First-principles data

Au5Sb3 [P4/mmm] was studied in r2SCAN meta-GGA, where its density of states at the Fermi energy including spin-orbit interaction equals 0.36 per eV per atom.
Within r2SCAN meta-GGA, Hf3ScAs4 [I4/mmm] is found to have a density of states at the Fermi energy including spin-orbit interaction of 0.37 per eV per atom.
PtCoMn6 [P4/mmm] was studied in r2SCAN meta-GGA, where its density of states at the Fermi energy including spin-orbit interaction equals 0.36 per eV per atom and its cohesion energy calculated with SO coupling equals 3.89 eV atom⁻¹.
Pt4YSrSi4 [P4mm] was studied in r2SCAN meta-GGA, where its density of states at the Fermi energy including spin-orbit interaction equals 0.41 per eV per atom.
TaTi4Ge3 [I4/mcm] was studied in r2SCAN meta-GGA, where its density of states at the Fermi energy including spin-orbit interaction equals 0.68 per eV per atom.
Within r2SCAN+rVV10, SbSe [Imm2] is found to have a density of states at the Fermi energy including spin-orbit interaction of 0.04 per eV per atom.
PtSr2Ge [P21/m] was studied in r2SCAN meta-GGA, where its density of states at the Fermi energy including spin-orbit interaction equals 0.25 per eV per atom.
Ca2YPt [Amm2] was studied in r2SCAN meta-GGA, where its density of states at the Fermi energy including spin-orbit interaction equals 0.64 per eV per atom and its cohesion energy calculated with SO coupling equals 3.95 eV atom⁻¹.
Within r2SCAN meta-GGA, CrHfSi [Pnma] is found to have a density of states at the Fermi energy including spin-orbit interaction of 0.53 per eV per atom and a cohesion energy calculated with SO coupling of 5.32 eV atom⁻¹.
Within r2SCAN meta-GGA, Zn5Au6Mg [Immm] is found to have a density of states at the Fermi energy including spin-orbit interaction of 0.22 per eV per atom.
Ir4Ru4Ni [I4/mmm] was studied in r2SCAN meta-GGA, where its density of states at the Fermi energy including spin-orbit interaction equals 0.82 per eV per atom and its cohesion energy calculated with SO coupling equals 6.07 eV atom⁻¹.
Within r2SCAN meta-GGA, YMgSn2 [I-42m] is found to have a density of states at the Fermi energy including spin-orbit interaction of 0.19 per eV per atom.